Calculated properties

[HISS] monoclinic tungsten titanium nitride (WTiN) (P2/m, No. 10): density of states N(E) averaged over approximately EF ± 0.2 eV = 0.350 states/eV per atom
[hybrid DFT (HSE06)] cubic molybdenum silicide (MoSi) (P213, No. 198), fixed VSi cell: density of states N(E) averaged over approximately EF ± 0.2 eV = 0.442 states/eV per atom
[LDA (VWN)] orthorhombic Ta-Mo-Rh compound Ta6MoRh (Cmmm, No. 65), fixed V6MoRh cell: density of states N(E) averaged over approximately EF ± 0.2 eV = 0.445 states/eV per atom
[r2SCAN+rVV10] KPt2As2 (I4/mmm): density of states N(E) averaged over approximately EF ± 0.2 eV = 0.451 states/eV per atom
[DFT (r2SCAN)] rutile RuO2 (remark: doubtful: the average over energy may be far from the value at the Fermi level itself, and can even change the other way): density of states N(E) averaged over approximately EF ± 0.2 eV = 0.510 states/eV per atom
[hybrid DFT (HSE06)] MnP-type PtSi: density of states N(E) averaged over approximately EF ± 0.2 eV = 0.178 states/eV per atom
[DFT (r2SCAN)] orthorhombic Ta-Nb-Mo compound TaNb4Mo (Cmmm, No. 65), under uniaxial strain of +2% in the [100] direction: density of states N(E) averaged over approximately EF ± 0.2 eV = 1.169 states/eV per atom, ΔE vs. the undeformed cell = 4.050 meV per atom, uniaxial stress (+ tensile, − compressive) = 3.730 GPa
[HISS] orthorhombic V2Hf2CN3 (Cmmm, No. 65): density of states N(E) averaged over approximately EF ± 0.2 eV = 0.126 states/eV per atom